Calculated properties

TbAgTe2 [P-421m, tetragonal], (1 0 0) face, slab thickness = 3.5 Å | HISS (remark: not the ground state) | net magnetization 1.5 Bohr magnetons per atom
Ni4ZnO5, (001) surface slab, slab thickness ca. 7 Å, Miller indices {110} referred to the underlying cubic lattice | TM (remark: not the ground state) | net magnetization 0.7 Bohr magnetons per atom
MnAl [Pm-3m, cubic], (1 1 0) face, slab thickness = 6.2 Å | r²SCAN+rVV10 | net magnetization 1.8 Bohr magnetons per atom
CoPtNi2 [I4/mmm], (100) surface, 7.2 Å film | GGA-PBEsol | net magnetization 0.9 Bohr magnetons per atom
Sr2CoReO6 [P21/c, monoclinic], (0 1 0) face, slab thickness = 5.5 Å | r²SCAN (remark: not the ground state) | net magnetization 0.4 Bohr magnetons per atom
Pd2Ni3 [Pm, monoclinic] | MS1 | net magnetization 0.7 Bohr magnetons per atom
LiSr2RuO6 [I4/m] | r²SCAN+rVV10 | net magnetization 0.1 Bohr magnetons per atom
B2 GdAl [Pm-3m, cubic], (1 1 0) face, slab thickness = 5.1 Å | r²SCAN+SOC | net magnetization 3.9 Bohr magnetons per atom
Fe2Co2Ni [I4mm, tetragonal], (1 0 0) face, slab thickness = 3.7 Å | HSE (remark: doubtful: the run may have ended in a false, metastable or unconverged electronic or spin state) | net magnetization 2.2 Bohr magnetons per atom
SrI2-type EuI2 | GGA-PBEsol | net magnetization 2.3 Bohr magnetons per atom
MnFe3PtNi3 [Imm2, orthorhombic] | GGA-PBEsol | net magnetization 1.5 Bohr magnetons per atom
Hf2VS4Te2 [C2/m, monoclinic], 2D sheet, number of layers: 1 | rVV10 | net magnetization 0.2 Bohr magnetons per atom
MgFeIr2 [Fm-3m, cubic], (1 1 0) face, slab thickness = 8.5 Å | LDA | net magnetization 0.8 Bohr magnetons per atom
Fe3Pt2Ni [P4/mmm], (110) surface, 7.5 Å film | HSE | net magnetization 1.9 Bohr magnetons per atom
PtPd3Ni4 [I4/mmm, tetragonal], (1 0 0) face, slab thickness = 9.4 Å | WC | net magnetization 0.6 Bohr magnetons per atom
L21 MnRh2Al | r²SCAN | net magnetization 1.1 Bohr magnetons per atom
Mg2MnNi3 [P63/mmc, hexagonal] | r²SCAN | net magnetization 0.7 Bohr magnetons per atom
Ti3CrN4 [R-3m, rhombohedral] | v2-sregTM | net magnetization 0.3 Bohr magnetons per atom
Co2PtCu2 [Immm, orthorhombic], (1 1 0) face, slab thickness = 8.4 Å | HSE (remark: doubtful: the cells may be in different spin or electronic states, so their differences needn't come from the stated change) | net magnetization 0.8 Bohr magnetons per atom
NiGaO3, (001) surface slab, ~9 Å thick ({0001} of the parent hexagonal lattice), outermost Ga replaced by In | SCAN+rVV10 | net magnetization 0.2 Bohr magnetons per atom
Cs2NaMnH6 [P-3m1], (11-20) surface, 12.4 Å film | r²SCAN+rVV10 | net magnetization 0.2 Bohr magnetons per atom
MnSeF [P3m1, trigonal], 2D sheet, number of layers: 2 | HSE | net magnetization 1.3 Bohr magnetons per atom
Ta2Fe3Co [P63/mmc, hexagonal] | HSE | net magnetization 1.7 Bohr magnetons per atom
Co2PdNi [P-6m2], (11-20) surface, 6.4 Å film | HSE | net magnetization 1.3 Bohr magnetons per atom
Mn3Co4Ga [I4/mmm, tetragonal], (1 0 0) face, slab thickness = 6.0 Å | r²SCAN+rVV10 | net magnetization 2.1 Bohr magnetons per atom
alpha-Fe | PBEsol+SOC | net magnetization 2.1 Bohr magnetons per atom; vs observed: saturation moment per atom = 2.22 μB (bulk)
CeC2, (110) surface slab, t ≈ 10 Å, outermost Ce atoms replaced with Ca | GGA-PBEsol | net magnetization 0.1 Bohr magnetons per atom
Fe3Co2Pt [P-3m1, trigonal], (10-10) face, slab thickness = 14.0 Å | WC | net magnetization 2.0 Bohr magnetons per atom
Fe2Co [P-3m1], (11-20) surface, 7.9 Å film | r²SCAN | net magnetization 2.5 Bohr magnetons per atom
DyS [Fm-3m] | r²SCAN+SOC (remark: not the ground state) | net magnetization 2.2 Bohr magnetons per atom
TiCrN [P4/nmm, tetragonal], (1 0 0) face, slab thickness = 7.3 Å | GGA-PBEsol (remark: doubtful) | net magnetization 0.2 Bohr magnetons per atom
CrPt5 [Cmmm, orthorhombic] | GGA-PBEsol | net magnetization 0.4 Bohr magnetons per atom